DFT results

Task: estimate the SevenNet-0 (machine-learned potential) result for orthorhombic Zr₄N₃O (Cmmm).
Answer: Voigt–Reuss–Hill shear modulus 76.62 GPa, Hill-averaged Young's modulus 208.4 GPa, max. Γ phonon freq. (computed cell) 449.1 cm⁻¹, VRH Poisson's ratio 0.360, longitudinal sound speed in the polycrystalline material 6.995 km/s and transverse acoustic velocity v_T in polycrystalline form 3.270 km/s

Q: What does PET-OMat-S (machine-learned potential) give for hexagonal HfIrGe (P6₃mc)?
A: The Voigt–Reuss–Hill shear modulus is 49.50 GPa, the Hill-averaged Young's modulus is 134.3 GPa, the c11 is 269.2 GPa, the c12 is 173.0 GPa, the c13 is 107.0 GPa and the c33 is 169.3 GPa.